{"compound": "SrZn₂", "space_group": "Imma", "method": "r2SCAN", "intrinsic resistivity at 300 K [μΩ·cm]": 47}
{"compound": "ThRhGa", "space_group": "P-62m", "method": "r2SCAN", "intrinsic resistivity at 300 K [μΩ·cm]": 49}
{"compound": "bcc K", "method": "r2SCAN", "intrinsic resistivity at 300 K [μΩ·cm]": 3, "observed": "resistivity = 6.15 μΩ cm (273 K)"}
{"compound": "LaMg₆Zn₆", "space_group": "Immm", "method": "r2SCAN", "intrinsic resistivity at 300 K [μΩ·cm]": 12}
{"compound": "Y3IrPt2Sn3", "space_group": "P-62m", "method": "PBEsol + spin-orbit coupling", "intrinsic resistivity at 300 K [μΩ·cm]": 28}
{"compound": "EuAg₅", "space_group": "P6/mmm", "method": "PBEsol", "intrinsic resistivity at 300 K [μΩ·cm]": 10}
{"compound": "PtSbS", "space_group": "P2₁3", "method": "r2SCAN", "intrinsic resistivity at 300 K [μΩ·cm]": 75}
{"compound": "Co₂PdTe₄", "space_group": "Fd3̄m", "method": "PBEsol + spin-orbit coupling", "intrinsic resistivity at 300 K [μΩ·cm]": 55}
{"compound": "YPdGa", "space_group": "Pnma", "method": "r2SCAN", "intrinsic resistivity at 300 K [μΩ·cm]": 44}
{"compound": "Hf₃Cu₄Si₂", "space_group": "P6̄2m", "method": "r2SCAN", "intrinsic resistivity at 300 K [μΩ·cm]": 53}
{"compound": "V₃GaC", "space_group": "Cmcm", "method": "r2SCAN", "intrinsic resistivity at 300 K [μΩ·cm]": 72}
{"compound": "TiP-type HfAs", "method": "r2SCAN", "intrinsic resistivity at 300 K [μΩ·cm]": 37}
{"compound": "ordered ScSe₀.₂₅S₀.₇₅", "space_group": "Cmmm", "method": "r2SCAN", "intrinsic resistivity at 300 K [μΩ·cm]": 43}
{"compound": "NdPd2Si", "space_group": "Pnma", "method": "r2SCAN", "intrinsic resistivity at 300 K [μΩ·cm]": 96}
{"compound": "Ca₂NiSi₃", "space_group": "Fmmm", "method": "r2SCAN", "intrinsic resistivity at 300 K [μΩ·cm]": 27}
{"compound": "HfVSi", "space_group": "P4/nmm", "method": "PBEsol + spin-orbit coupling", "intrinsic resistivity at 300 K [μΩ·cm]": 18}